Computed values

Q: What does HSE06 hybrid DFT give for Rb2LiSc5Ta2W6O32 (P2)?
A: The formation enthalpy is -2.70 eV atom⁻¹.